* diamond (carbon), substitutional Al paired with a C self-interstitial, charge 0, spin 1/2, about C1 symmetry, nucleus: C with 3 C at 1.33 to 1.44 Å, part of the defect and with the most spin: HSE06 principal ¹³C hyperfine value (smallest in size) 8.99 MHz, principal ¹³C hyperfine value (middle in size) 10.7 MHz, principal ¹³C hyperfine value (largest in size) 251 MHz, core-polarization part of the isotropic ¹³C hyperfine coupling -95.9 MHz
* 4H-silicon carbide in P63mc, no. 186, substitutional S on the C site paired with an interstitial F atom, 4H polytype, charge 0, spin 1/2, on the hexagonal site of C, about Cs symmetry, nucleus: C with 4 Si at 1.88 to 1.89 Å, 3.55 Å from the atom with the most spin, mean of 2 alike: HSE06 (remark: probably depends on the cell's size) principal ¹³C hyperfine value (smallest in size) 27.7 MHz, principal ¹³C hyperfine value (middle in size) 27.9 MHz, principal ¹³C hyperfine value (largest in size) 28.2 MHz, core-polarization part of the isotropic ¹³C hyperfine coupling 0.90 MHz